Simulation summary

Task: estimate the r2SCAN+rVV10 result for rhombohedral ZnMn<sub>2</sub>TiO<sub>6</sub> (R3) (-0.75% (0001) biaxial strain).
Answer: net magnetization 0.20 μ_B/atom

Task: estimate the rVV10 result for monoclinic C<sub>24</sub>H<sub>16</sub> (P2<sub>1</sub>) (remark: doubtful).
Answer: reciprocal of the direction-averaged inverse hole effective mass 3.622 m0

Q: What does r2SCAN give for monoclinic Au<sub>6</sub>Si<sub>2</sub>O<sub>7</sub> (C2/m)?
A: The DOS near E<sub>F</sub> (about ±0.4 eV) is 0.110 states/eV per atom.

Task: estimate the PET-OMat-S (machine-learned potential) result for rhombohedral V<sub>2</sub>WRe<sub>2</sub> (R-3m).
Answer: lowest zone-centre optic mode frequency (negative when imaginary) 160.1 cm⁻¹